With rev-vdW-DF2, we obtain for Pt(CH3)(CO) adsorbed on Si-terminated PtSi(011) (axes b < a < c) (remark: a pose with a barely broken bond is lower; some starts fell apart, so it may be short-lived) a nearest-neighbour Pt_ads–Si_surf distance of 2.36 Å, a shortest Pt(adsorbate)–Pt(surface) bond length of 2.79 Å, a longest intra-adsorbate Pt-C bond length of 2.14 Å, a longest intra-adsorbate C-H bond length of 1.10 Å and a C–O bond distance in the adsorbate of 1.15 Å.